Calculated properties

With r²SCAN, we obtain for the recoil ejection of Br from the surface of H-terminated Si(111) (initially one H per surface Si) with 5.2 H atoms per nm² replaced by Br (topmost Br, bonded to 1 surface Si atom, initial velocity along the outward normal, 1.15 nm² supercell, T = 0 K) (remark: this method missed its lab check on differences between elements' cohesive energies) a frozen-atom removal energy (to take neutral Br far away with every atom frozen) of 3.55 eV.